a-SiO2 in the dried state (surface concentration of free OH: 1.4/nm²) with Si sites that are strained and exposed, reaction O-H* + GeCl4 → O-GeCl3* + HCl, 10 Pa gas pressure, 1.45 nm² cell | transition-state theory on HSE06-D3(BJ)//r²SCAN+rVV10 (remark: not checked against measurements; one patch of a glass that a learned potential made; the slab has a lower form) | Arrhenius activation energy of the gaseous product's desorption step, 250 °C: 0.22 eV | log10[k_des(product) (s⁻¹)] at 250 °C: 12.3